First-principles data

According to DFT (LDA), MgCdAgCu in F222 (remark: doubtful: it includes the strain energy of another functional's geometry) has a mixing enthalpy with respect to I4/mmm MgAg2Cu and I4/mmm MgCd2Cu of -21.54 meV per atom.